compound  symmetry  functional  modulus of rigidity (Hill average) [GPa]  VRH Young's modulus [GPa]  second-order elastic constant C11 [GPa]  second-order elastic constant C12 [GPa]  second-order elastic constant C13 [GPa]  second-order elastic constant C33 [GPa]
LiAg  P4/mmm, tetragonal  PET-OMat-S (machine-learned potential)  11.89  32.42  43.24  37.58  37.61  43.32